First-principles data

When a F-on-C substitution next to a vanadium-on-Si substitution in 4H-silicon carbide in No. 186 (4H polytype, charge +2, spin 1, on the hexagonal site of C and the quasi-cubic site of Si, about C1 symmetry, nucleus: C with 3 Si at 1.85 to 1.86 Å and 1 V at 1.99 Å, 1.99 Å from the atom with the most spin) is calculated with PBEsol on HSE06 geometries, the isotropic ¹³C hyperfine coupling a is -12.4 MHz, the axial ¹³C hyperfine coupling b (A∥ = a + 2b) is 0.31 MHz and the net spin on the atom (in its Voronoi cell) is -0.005 electrons.
When W on C's site in C in Fd-3m (charge -1, spin 1/2, about D2d symmetry, nucleus: C with 4 C at 1.50 to 1.56 Å, 2.58 Å from the atom with the most spin, mean of 4 alike) is calculated with PBEsol on HSE06 geometries, the isotropic ¹³C hyperfine coupling a is 61.2 MHz, the axial ¹³C hyperfine coupling b (A∥ = a + 2b) is 2.23 MHz and the net spin on the atom (in its Voronoi cell) is 0.024 electrons.